Compound  Symmetry  Case  Functional  Result
ordered ZnS0.75Te0.25  Amm2, #38  -  DFT (r2SCAN)  formation energy -0.83 eV atom⁻¹
Hf2Mn3Fe  R-3m  +1% uniaxial strain along [0001]  OFR2  computed band-gap energy 0.00 eV
Hg4SSe2Te  C2/m, #12  -  DFT (PBEsol)  volume 23.3 A^3/atom
K4SiGeSb4  I222, #23  -  SevenNet-0 (machine-learned potential)  volume 38.2 A^3/atom